Calculated properties

[PBEsol] ZrTiSn2Se8 (space group P2/m): density of states within about 0.4 eV of the Fermi level = 0.324 states/eV per atom
[WC] MoW5N6 (space group Pmm2): density of states within about 0.4 eV of the Fermi level = 0.492 states/eV per atom